DFT results

[DFT-PBEsol] sodium antimonite (#99), +2% biaxial strain parallel to (110): mean NN distance = 2.149 Å, distance from antimony to the closest atom in its first coordination shell = 2.101 Å, longest Sb–neighbour distance in the first coordination sphere = 2.101 Å, lattice strain Δd/d_0 of the (110) planes = -0.391 %